Computed values

With PET-OMat-S (machine-learned potential), we obtain for a substitutional Cd impurity at the Ga site (Cd<sub>Ga</sub>) (site 2 of 2) in intermetallic MgZrGa<sub>6</sub> in No. 123 (substituted fraction x = 1/24) a substitution energy E<sub>sub</sub> of 0.3 eV.
With vdW-DF2, we obtain for Ti substituting for Sc in ScZrRh2 in P4/mmm (1 in 8) a substitution energy E<sub>sub</sub> of 0.9 eV.
With r²SCAN, we obtain for In substituting for Al in YPt4Ga2Al in R-3m (1 in 4) (remark: doubtful: two programs disagree under PBEsol) a substitution energy E<sub>sub</sub> of 2.0 eV.
Calculations on Cd substituting for Ge in Ni2Ge in P63/mmc (1 in 12) with HSE (remark: doubtful: it includes the strain energy of another functional's geometry) yield a substitution energy E<sub>sub</sub> of 1.5 eV.
Calculations on Ga substituting for Sn (site 2 of 2) in SnSi2Ge3 in Pmm2 (1 in 8) with LDA yield a substitution energy E<sub>sub</sub> of -0.1 eV.
Calculations on Cu substituting for Si in PtGaSi in F-43m (1 in 8) with LDA (remark: doubtful: it includes the strain energy of another functional's geometry) yield a substitution energy E<sub>sub</sub> of 0.9 eV.
With HSE, we obtain for a substitutional La impurity at the Ba site (La<sub>Ba</sub>) in BaCaCdAs<sub>2</sub> (barium calcium cadmium arsenide) in No. 36 (substituted fraction x = 1/6) (remark: doubtful) a substitution energy E<sub>sub</sub> of 0.6 eV.
Calculations on a substitutional P impurity at the O site (P<sub>O</sub>) (4-fold site) in Ba<sub>4</sub>Ta<sub>2</sub>O<sub>9</sub> (barium tantalum oxide) in No. 176 (substituted fraction x = 1/18) with vdW-DF2 (remark: doubtful: it includes the strain energy of another functional's geometry) yield a substitution energy E<sub>sub</sub> of 5.5 eV.
With BEEF-vdW, we obtain for a substitutional Sb impurity at the Te site (Sb<sub>Te</sub>) (site 2 of 3) in ordered HfS<sub>0.5</sub>Te<sub>1.5</sub> in No. 6 (substituted fraction x = 1/12) a substitution energy E<sub>sub</sub> of 1.4 eV.
With r²SCAN, we obtain for V substituting for Mo in TaWMo2Co12 in P-6m2 (1 in 6) (remark: doubtful) a substitution energy E<sub>sub</sub> of -0.6 eV.
With HSE, we obtain for a substitutional Re impurity at the Si site (Re<sub>Si</sub>) (site 1 of 2) in 4H-SiC (substituted fraction x = 1/16) a substitution energy E<sub>sub</sub> of 5.2 eV.
Calculations on Te substituting for P in MnFe4B2P in Fmmm (1 in 4) with PET-OMat-S (machine-learned potential) yield a substitution energy E<sub>sub</sub> of 3.2 eV.